{"compound": "YAl3N4", "space_group": "Cm", "system": "vanadium (V, which isn't a vacancy) on Al's site, an ordered alloy, on the 2a site with 4 N neighbours at a mean 1.95 Å", "method": "DFT (r2SCAN)", "nearest-neighbor V-N distance (charge state -1) [Å]": 1.98, "off-center displacement of V (charge state -1) [Å]": 0.11}